an N vacancy with added H and F near the interface of Al2O3 on GaN(0001) (1.5 Å into the GaN from interface 1, the Ga face, (0001), of GaN against Al2O3) was studied in HSE06 (remark: one site in one model; its depth differs with its charge), where its total spin magnetization in charge state +3 equals 0.00 μ_B.

Within HSE06, Al_Sn point defect in unsupported puckered 2D SnS (remark: such sites, shapes and spins missed their lab check) is found to have a net spin polarization N_↑ − N_↓ in the +1 charge state of 0.0 μ_B, a minimum Al–S distance for defect charge +1 of 2.25 angstrom, a Bader partial charge on the Al atom, cell charge +1 of 2.32 e, a net spin polarization N_↑ − N_↓ in the 0 charge state of 1 μ_B, a minimum Al–S distance for defect charge 0 of 2.24 angstrom and a Bader partial charge on the Al atom, cell charge 0 of 2.32 e.

interstitial hydrogen near the 4H-SiC(0001)/Al2O3 interface (2.4 Å into the amorphous Al2O3 from interface 2, the C face, (000-1), of 4H-SiC against Al2O3, bonded to 1 O at charge +1, bonded to 2 Al at charge -1) was studied in HSE06 (remark: one site in one model; its depth differs with its charge), where its total spin magnetization in charge state -1 equals 0.00 μ_B, its distance from the H atom to its nearest bonded neighbor, Al, in the -1 charge state equals 1.768 angstrom and its atomic charge of H in the intrinsic atomic orbital basis, charge state -1 equals -0.28 e.

an O vacancy near the interface of Al2O3 on In-terminated InP(001) (5.8 Å into the amorphous Al2O3 from interface 1, the upper cation-terminated (001) face of InP against Al2O3, at a site bonded to 3 Al) was studied in HSE06 (remark: one site in one model), where its total spin magnetization in charge state 0 equals 0.00 μ_B and its minimum Al–Al distance across the vacancy (q = 0) equals 2.57 angstrom.

the nitrogen-vacancy–hydrogen complex near the interface of Si3N4-capped polar GaN (6.0 Å into the GaN from interface 2, the N face, (000-1), of GaN against Si3N4) was studied in HSE06 (remark: one site in one model), where its total spin magnetization in charge state +1 equals 1 μ_B, its distance from the H atom to its nearest bonded neighbor, Ga, in the +1 charge state equals 1.772 angstrom, its atomic charge of H in the intrinsic atomic orbital basis, charge state +1 equals -0.14 e and its Hirshfeld spin moment of the Ga atom carrying the most spin, charge state +1 equals 0.24 μ_B.

Within HSE06, a Ga dangling bond (backed by three N) with added OH near the interface of SiO2 on GaN(1-100) (0.6 Å into the GaN from interface 1) (remark: one site in one model; the passivant also bonds to other atoms; its depth differs with its charge) is found to have a total spin magnetization in charge state 0 of 0.00 μ_B.

the Mo_Al defect near the amorphous Al2O3/1L MoS2 interface (5.0 Å into the amorphous Al2O3 from interface 1, at a site bonded to 4 O) was studied in HSE06+D3(BJ) (remark: one site in one model), where its total spin magnetization in charge state +3 equals 0.00 μ_B, its distance from the Mo atom to its nearest bonded neighbor, O, in the +3 charge state equals 1.718 angstrom and its atomic charge of Mo in the intrinsic atomic orbital basis, charge state +3 equals 2.03 e.

Within HSE06, a C vacancy near the interface of SiO2 on 4H-SiC(1-100) (2.1 Å into the 4H-SiC from interface 2, at a site bonded to 4 Si) (remark: one site in one model) is found to have a total spin magnetization in charge state -1 of 1 μ_B, a minimum Si–Si distance across the vacancy (q = -1) of 2.39 angstrom and a Hirshfeld spin moment of the Si atom carrying the most spin, charge state -1 of 0.25 μ_B.

one S atom on freestanding graphene bearing a divacancy whose 4 pore-rim carbon atoms have been exchanged for N (where it lands) was studied in r²SCAN+rVV10 (remark: the spin state depends on the k-mesh), where its total spin magnetic moment equals 0.83 μ_B.

Within rev-vdW-DF2 on r²SCAN+rVV10 geometries, single Cl atom on free-standing 1H-MoS2 (monolayer), two S vacancies, one per face, at the shortest possible distance (where it lands) is found to have a total spin magnetic moment of 1 μ_B.

Within HSE06, an interstitial O defect in the near-interface region of an amorphous Al2O3/bixbyite In2O3(001) stack (0.0 Å into the amorphous Al2O3 from interface 2, bonded to 1 Al + 1 In + 1 O at charge +2, bonded to 4 In at charge -2) (remark: one site in one model) is found to have a total spin magnetization in charge state +1 of 1 μ_B, a minimum bond length at the O atom (O–O bond), charge state +1 of 1.472 angstrom, an atomic charge of O in the intrinsic atomic orbital basis, charge state +1 of -0.44 e and a Hirshfeld spin moment of the O atom carrying the most spin, charge state +1 of 0.69 μ_B.

Within HSE06, N on O's site with added H near the interface of amorphous Al2O3 on amorphous InGaZnO4 (0.2 Å into the amorphous InGaZnO4 from interface 1) (remark: one site in one model) is found to have a total spin magnetization in charge state 0 of 0.00 μ_B.

Within HSE06, interstitial O near the amorphous-SiO2-on-amorphous-InGaZnO4 interface (model 2) (0.4 Å into the amorphous SiO2 from interface 2, bonded to 2 O at charge +2, bonded to 1 Si + 2 Zn at charge -2) (remark: one site in one model) is found to have a total spin magnetization in charge state 0 of 0.00 μ_B, a minimum bond length at the O atom (O–O bond), charge state 0 of 1.455 angstrom and an atomic charge of O in the intrinsic atomic orbital basis, charge state 0 of -0.61 e.

Within HSE06, an O vacancy with extra NH, near the a-La2O3/a-SiO2 interface (0.5 Å into the amorphous La2O3 from interface 1) (remark: one site in one model) is found to have a total spin magnetization in charge state 0 of 0.00 μ_B.

a Ge vacancy near the Ge/Si(001) interface with the Ge pseudomorphic (0.7 Å into the Ge from interface 1, at a site bonded to 2 Ge + 2 Si) was studied in HSE06 (remark: one site in one model), where its total spin magnetization in charge state 0 equals 0.00 μ_B and its minimum Ge–Ge distance across the vacancy (q = 0) equals 2.82 angstrom.

Within HSE06, S on Sb's site in free-standing monolayer antimonene (buckled honeycomb) (remark: such sites, shapes and spins missed their lab check) is found to have a net spin polarization N_↑ − N_↓ in the +1 charge state of 0.0 μ_B, a minimum S–Sb distance for defect charge +1 of 2.58 angstrom, a Bader partial charge on the S atom, cell charge +1 of -0.79 e, a net spin polarization N_↑ − N_↓ in the 0 charge state of 1 μ_B, a minimum S–Sb distance for defect charge 0 of 2.47 angstrom and a Bader partial charge on the S atom, cell charge 0 of -0.82 e.

Within HSE06, an N vacancy with added OH near the interface of Si3N4 on Si(001) (0.1 Å into the Si from interface 1) (remark: one site in one model; the passivant doesn't stay bonded at the defect) is found to have a total spin magnetization in charge state +2 of 0.00 μ_B.

Within HSE06, N on O's site near the interface of amorphous Al2O3 on amorphous InGa3Zn2O8 (0.2 Å into the amorphous InGa3Zn2O8 from interface 1, at a site bonded to 1 Al + 1 Ga + 1 Zn) (remark: one site in one model; its depth differs with its charge) is found to have a total spin magnetization in charge state +5 of 0.00 μ_B, a distance from the N atom to its nearest bonded neighbor, O, in the +5 charge state of 1.080 angstrom and an atomic charge of N in the intrinsic atomic orbital basis, charge state +5 of 0.40 e.

A Si dangling bond (backed by three Si, a model of the Pb1 centre) with As in place of the Si near the interface of Si4O5N2 on Si(001) (1.1 Å into the Si from interface 2) was studied in HSE06 (remark: one site in one model), where its total spin magnetization in charge state +2 equals 0.00 μ_B, its distance from the As atom to its nearest bonded neighbor, O, in the +2 charge state equals 2.155 angstrom and its atomic charge of As in the intrinsic atomic orbital basis, charge state +2 equals 0.30 e.

interstitial H near the interfaces of the Si(001)/SiO2/Hf0.5Zr0.5O2 stack (1.7 Å into the amorphous SiO2 from interface 2, the first interface of SiO2 with Hf0.5Zr0.5O2, bonded to 1 O at charge +1, bonded to 2 Hf at charge -1) was studied in HSE06 (remark: one site in one model; its depth differs with its charge), where its total spin magnetization in charge state -1 equals 0.00 μ_B, its distance from the H atom to its nearest bonded neighbor, Hf, in the -1 charge state equals 1.995 angstrom and its atomic charge of H in the intrinsic atomic orbital basis, charge state -1 equals -0.34 e.

Within HSE06, a near-interface H_i at the GaN(0001)/pseudomorphic Al0.5Ga0.5N interface (2.6 Å into the Al0.5Ga0.5N from interface 2, the N face, (000-1), of GaN against Al0.5Ga0.5N, bonded to 1 Ga + 1 N at charge +1, bonded to 1 Al + 2 Ga at charge -1) (remark: one site in one model) is found to have a total spin magnetization in charge state -1 of 0.00 μ_B, a distance from the H atom to its nearest bonded neighbor, Al, in the -1 charge state of 1.764 angstrom and an atomic charge of H in the intrinsic atomic orbital basis, charge state -1 of -0.28 e.

one NH3 molecule on freestanding 1H-MoS2 monolayer with a Mo-centred vacancy complex that removes all six bonded S (chemisorbed) was studied in HSE06-D3(BJ) on r²SCAN+rVV10 geometries (remark: one such state, which may not be the lowest), where its total spin magnetic moment equals 2 μ_B, its size of the largest atomic magnetic moment antiparallel to the main moment, integrated over its PAW sphere equals 0.50 μ_B, its maximum local moment magnitude, PAW-sphere integrated equals 0.88 μ_B and its computed HOMO–LUMO gap at the Γ point in a periodic sheet of 74 atoms equals 0.77 eV.

a Ge vacancy with added 3 H near the interface of pseudomorphic Si0.5Ge0.5 on Si(001) (3.5 Å into the Si0.5Ge0.5 from interface 1) was studied in HSE06 (remark: one site in one model), where its total spin magnetization in charge state -1 equals 0.00 μ_B.

an O vacancy with 2 N in place of 2 O beside it near the interface of Al2O3 on cation-terminated In0.5Ga0.5As(001) (0.1 Å into the In0.5Ga0.5As from interface 1, the upper cation-terminated (001) face of In0.5Ga0.5As against Al2O3) was studied in HSE06 (remark: one site in one model), where its total spin magnetization in charge state +2 equals 2 μ_B and its Hirshfeld spin moment of the N atom carrying the most spin, charge state +2 equals 0.80 μ_B.